DFT results

According to r²SCAN+rVV10, a full inhibitor layer of butanethiol (bound by BuSH + OH* → C4H9S* + H2O) on amorphous Ta2O5 with 4.7 OH/nm² (in-plane cell area 1.27 nm², areal density of 3.1 molecules/nm²) (remark: one patch of a glass that a learned potential made; the full layer is unfavourable at 200 °C and 100 Pa; the slab has a lower form) has a mean length of the S-Ta bonds to the surface of 2.51 Å, a mean Bader charge of a molecule's largest adsorbed fragment of -0.47 e and a change in the cell's dipole moment from the uninhibited surface (positive if its positive end points outward) of -0.20 e Å.